[GW (G₀W₀@HSE06)] COTe (R3m): calculated band gap = 6.13 eV